Calculated properties

| Formula | Case | Functional | Remark | Result |
|---|---|---|---|---|
| a-SiO<sub>2</sub> with F coverage of 4.1 nm⁻² | N atom (bonded to H and 2 C; donating an H bond to F) of intact adsorbed imidazole, coverage 0.69 × 10¹⁴ cm⁻² | r2SCAN on r2SCAN+rVV10 geometries | one small patch, and a learned potential made the glass; the surface is metastable, as it has a lower form | initial-state Bader charge of N (no core hole) -1.36 e; net Bader charge of the core-ionized nitrogen atom, core-hole charge included -1.27 e; Bader electrons gained by the adsorbate upon core-hole creation (overestimates the charge transfer) 0.13 |
| non-crystalline InGaZnO<sub>4</sub> | Ga atom (bonded to 4 O; 2.70 Å from the defect) at interstitial H (charge -1; as a hydroxyl; nearest metals Zn at 2.3 Å, Zn at 2.5 Å, Ga at 2.6 Å, Zn at 2.6 Å and Ga at 2.7 Å) | HSE06 on r2SCAN geometries | such values missed their lab check; a learned potential made the glass; metals trap two of the electrons, and in HSE06 such forms are almost never as stable as charge +1 | ⁷¹Ga quadrupole coupling C_Q (eQV_zz/h) 17.8 MHz |